Ir/Co4/Cu1/Ag1 stack under −1.5% strain | Quantum ESPRESSO (ultrasoft) | electron work function: 4.66 eV | work of separation of the capping layer: 3.81 J/m²